Crystal, Space group, Case, Method, Remark, Valence band maximum below the vacuum level [eV], observed
Ca3NbO6(10-10), R-3, -, r²SCAN, -, 5.31, -
BiInS2(010), Cmcm, -, r²SCAN, -, 4.76, -
Ba2O(OH)2, C2/m, (20-1) surface, r²SCAN, -, 4.01, -
PdSe6I2(111), P-1, -, r2SCAN+rVV10, -, 5.79, -
SrCa3Hf4O12(010), Pm, -, r²SCAN, -, 4.76, -
MgZr2O5, Cmcm, (110) surface, r²SCAN, -, 6.80, -
Ba2Ca2P2O, I4/mmm, (001) surface, r2SCAN+rVV10, -, 2.37, -
Li3AgSe2, Ibam, (121) surface, r²SCAN, -, 4.90, -
BeSeO4(100), I-4, -, r²SCAN, -, 9.19, -
FeUO4(111), Pbcn, -, r²SCAN, -, 5.03, -
ZnBe2Te3(010), Imm2, -, r²SCAN, -, 5.49, -
In2SnTe(110), I-42d, -, r²SCAN, -, 4.65, -
Pb5ZrTi4O15, P4, (210) surface, r2SCAN+rVV10, -, 5.65, -
K2NHS2O6(100), C2/c, -, r²SCAN, -, 6.15, -
A-type Y2O3(0001), P-3m1, -, r²SCAN, -, 6.58, -
ZrV2O7(100), Pa-3, -, r²SCAN, -, 8.81, -
Ga2Al4O9(100), C2/m, -, r²SCAN, -, 7.10, -
layered hexagonal MgMoN2(10-10), -, -, r²SCAN, -, 3.37, -
Li2Sc(HPO4)(PO4), P21, (101) surface, r²SCAN, -, 7.28, -
NdNb2O6F(110), Imma, -, r²SCAN, 4f levels left out, 7.44, -
ZnIn2SnP4, I-42m, (102) surface, r²SCAN, -, 5.37, -
MgCrO4(011), Cmcm, non-spin-polarized, r²SCAN, -, 7.84, -
Ge2Sb2Se5(0001), P-3m1, -, r2SCAN+rVV10, -, 5.29, -
BaSr2AlO4F(101), I4/mcm, -, r²SCAN, -, 4.98, -
Ba2Pd(AsO4)2(001), C2/m, -, r2SCAN+rVV10, -, 5.52, -
RbSc2F7(100), Cmmm, -, r²SCAN, -, 9.34, -
LaYO3, Ibca, (111) surface, r²SCAN, -, 5.08, -
zinc-blende CdSe(110), -, -, r²SCAN, -, 5.96, "CdSe (wurtzite, P63mc): ionisation energy 6.62 eV ((110) face, photothreshold)"
LaAgNb2O7(001), I-4m2, -, r²SCAN, -, 6.09, -
AlAsO4, I-4, (100) surface, r²SCAN, -, 8.75, -
tetragonal spinel CdMn2O4(001), -, -, r²SCAN, -, 4.81, -
In3AlN4(102), I-42m, -, r²SCAN, -, 5.38, -